| Formula | Space group | Case | Functional | Remark | Result | experiment |
|---|---|---|---|---|---|---|
| Ti2GaC | R3m, #160 | uniaxial strain ε = +2% along [1-100] | HISS+SOC | - | electronic DOS in a window of about ±0.2 eV centered on the Fermi energy 0.212 states/eV per atom; average band velocity magnitude at EF 6.291 10⁵ m/s | - |
| TiIn | P4/mmm, #123 | - | PBEsol | - | electronic DOS in a window of about ±0.2 eV centered on the Fermi energy 1.269 states/eV per atom; average band velocity magnitude at EF 2.753 10⁵ m/s | - |
| CaCuF6 | C2/m, #12 | - | WC | doubtful: the run may have ended in a false, metastable or unconverged electronic or spin state | electronic DOS in a window of about ±0.2 eV centered on the Fermi energy 0.448 states/eV per atom; largest on-site spin moment 0.000 μB | - |
| TaCo2Al3 | P4/mmm, #123 | - | PBEsol | - | electronic DOS in a window of about ±0.2 eV centered on the Fermi energy 0.509 states/eV per atom | - |
| Pt3Al | Pm-3m | - | LAK | - | electronic DOS in a window of about ±0.2 eV centered on the Fermi energy 0.683 states/eV per atom; average band velocity magnitude at EF 3.891 10⁵ m/s | - |
| ZrMo2Se4Te2 | Cm | +3% biaxial strain in the (010) plane, other dimensions held | LDA | - | electronic DOS in a window of about ±0.2 eV centered on the Fermi energy 0.508 states/eV per atom | - |
| GeTe | Pmma, #51 | - | HSE06+D3(BJ) | - | electronic DOS in a window of about ±0.2 eV centered on the Fermi energy 0.137 states/eV per atom | - |
| PbCd2Se2Te | P3m1, #156 | - | rMS-RPBEl | - | electronic DOS in a window of about ±0.2 eV centered on the Fermi energy 0.065 states/eV per atom | - |
| NpRh2Ge2 | I4/mmm | +1.5% biaxial strain in the (110) plane | r2SCAN+SOC | - | electronic DOS in a window of about ±0.2 eV centered on the Fermi energy 0.639 states/eV per atom; largest on-site spin moment 3.760 μB; largest orbital moment magnitude on any atom 1.564 μB | - |
| Al3Mo2Cu | P4/mmm, #123 | (001)-plane biaxial strain: +2%, cell clamped out of plane | PBEsol | - | electronic DOS in a window of about ±0.2 eV centered on the Fermi energy 0.564 states/eV per atom; E_strained − E_unstrained 11.00 meV atom⁻¹; mean in-plane stress σ∥ (positive = tensile) 5.801 GPa | - |
| PbSn2HgTe4 | Cmmm | - | LDA | - | electronic DOS in a window of about ±0.2 eV centered on the Fermi energy 0.267 states/eV per atom | - |
| MnTe | F-43m | - | PBEsol | - | electronic DOS in a window of about ±0.2 eV centered on the Fermi energy 0.616 states/eV per atom; average band velocity magnitude at EF 2.023 10⁵ m/s; spin polarisation in the vicinity of the Fermi level -57.47 %; largest on-site spin moment 4.257 μB; magnetocrystalline anisotropy per atom (positive favours an easy axis over an easy plane) 0.000 meV atom⁻¹; magnetocrystalline anisotropy constant K (K > 0 for an easy axis) 0.000 MJ/m³ | MnTe (NiAs type, P63/mmc): ordered moment 5 μB (for Mn) |
| Ca2Au5Al2 | P4/mmm, #123 | biaxially strained by -0.5% in the (100) plane | PBEsol | doubtful | electronic DOS in a window of about ±0.2 eV centered on the Fermi energy 0.420 states/eV per atom | - |
| Mg4CuPdGe2 | P-6m2 | +2% uniaxial strain along [1-100] | SCAN | - | electronic DOS in a window of about ±0.2 eV centered on the Fermi energy 0.337 states/eV per atom | - |
| Pu2Co | P-62m, #189 | biaxially strained by +1.2% in the (0001) plane | r2SCAN | doubtful: it relaxed to a cell whose proportions differ from the given one's by over 8% | electronic DOS in a window of about ±0.2 eV centered on the Fermi energy 2.304 states/eV per atom; spin polarisation in the vicinity of the Fermi level 67.30 %; largest on-site spin moment 4.965 μB; E_strained − E_unstrained 0.969 meV atom⁻¹; mean in-plane stress σ∥ (positive = tensile) 0.420 GPa | - |
| CdSnS | P3m1, #156 | biaxially strained by -1.2% in the (0001) plane | HSE12s | - | electronic DOS in a window of about ±0.2 eV centered on the Fermi energy 0.286 states/eV per atom; average band velocity magnitude at EF 8.302 10⁵ m/s | - |
| Ta4Mo3 | I4/mmm, #139 | under uniaxial strain of +2% in the [100] direction, other dimensions fixed | revTPSS | - | electronic DOS in a window of about ±0.2 eV centered on the Fermi energy 0.837 states/eV per atom; E_strained − E_unstrained 6.633 meV atom⁻¹; uniaxial tensile stress (negative in compression) 6.817 GPa | - |
| Rh2Ni3 | Immm, #71 | - | LDA | - | electronic DOS in a window of about ±0.2 eV centered on the Fermi energy 1.962 states/eV per atom; largest on-site spin moment 0.008 μB | - |
| RbPbTe2 | I4/mcm, #140 | - | LAK | - | electronic DOS in a window of about ±0.2 eV centered on the Fermi energy 0.366 states/eV per atom | - |
| LiMgPtBi | F-43m, #216 | - | rMS-RPBEl | - | electronic DOS in a window of about ±0.2 eV centered on the Fermi energy 0.204 states/eV per atom; average band velocity magnitude at EF 6.556 10⁵ m/s | - |
| ZrTiPd2 | P4/mmm, #123 | biaxially strained by -1% in the (001) plane | HSE03 | - | electronic DOS in a window of about ±0.2 eV centered on the Fermi energy 0.661 states/eV per atom; average band velocity magnitude at EF 4.799 10⁵ m/s | - |
| FePtPd3Mn3 | Pmm2, #25 | - | GAM | not the ground state | electronic DOS in a window of about ±0.2 eV centered on the Fermi energy 0.757 states/eV per atom; spin polarisation in the vicinity of the Fermi level -61.99 %; largest on-site spin moment 4.056 μB | - |
| Al | Fm-3m | +2.25% shear strain between [001] and [110] | LDA | - | electronic DOS in a window of about ±0.2 eV centered on the Fermi energy 0.371 states/eV per atom; average band velocity magnitude at EF 15.01 10⁵ m/s; E_strained − E_unstrained 1.125 meV atom⁻¹; shear stress τ 1.144 GPa | - |
| TaMo3Ir2Co2 | Fmm2, #42 | - | r2SCAN | - | electronic DOS in a window of about ±0.2 eV centered on the Fermi energy 0.687 states/eV per atom | - |